TiHfSi2 (space group P21/m); r2SCAN; avg. distance from Hf to its 7 NNs: 2.706 Å